formula; system; functional; remark; result
NH3* → NH2* + H* on Rh(111) already carrying 3.0 × 10¹⁴ PF3/cm²; 1.01 nm² cell; harmonic transition-state theory on RPBE//rev-vdW-DF2; -; "base-10 logarithm of the forward reaction rate constant in s⁻¹ at 200 °C -2.4; base-10 logarithm of the forward reaction rate constant in s⁻¹ at 300 °C 0.1; base-10 logarithm of the forward reaction rate constant in s⁻¹ at 400 °C 2.0; lg(k_rev/s⁻¹) at 300 °C, site-normalised, unit coverages 3.3"
the reaction HCOOH* → HCOO* + H* on Mo(321) precovered with 9.0 CO per nm²; 1.11 nm² cell; harmonic transition-state theory on RPBE//rev-vdW-DF2; "the surface itself rearranges; the layer has a lower arrangement that the search missed; the search may have missed a lower arrangement of the layer"; "base-10 logarithm of the forward reaction rate constant in s⁻¹ at 200 °C 3.1; base-10 logarithm of the forward reaction rate constant in s⁻¹ at 300 °C 4.9; base-10 logarithm of the forward reaction rate constant in s⁻¹ at 400 °C 6.1"
reaction RuCp2* → Ru(Cp)* + (Cp)* on Ru(0001) precovered with 10.1 O per nm²; 1.59 nm² cell; harmonic transition-state theory on optB88-vdW//rev-vdW-DF2; "the same calculation in rev-vdW-DF2 missed its lab check on clean surfaces' barriers; DFT didn't follow the whole path; may be too fast, as any rise to the separated fragments isn't counted"; "base-10 logarithm of the forward reaction rate constant in s⁻¹ at 200 °C -7.2; base-10 logarithm of the forward reaction rate constant in s⁻¹ at 300 °C -3.5; base-10 logarithm of the forward reaction rate constant in s⁻¹ at 400 °C -1.0"
CH3CH2OH* dissociation to CH3CH2O* and H* on the Ir(111) surface with 1.9 preadsorbed EtCp ligands per nm²; 1.61 nm² cell; harmonic transition-state theory on r²SCAN+rVV10//rev-vdW-DF2; the same calculation in rev-vdW-DF2 missed its lab check on clean surfaces' barriers; "base-10 logarithm of the forward reaction rate constant in s⁻¹ at 200 °C 6.1; base-10 logarithm of the forward reaction rate constant in s⁻¹ at 300 °C 7.0; base-10 logarithm of the forward reaction rate constant in s⁻¹ at 400 °C 7.7; lg(k_rev/s⁻¹) at 300 °C, site-normalised, unit coverages 8.0"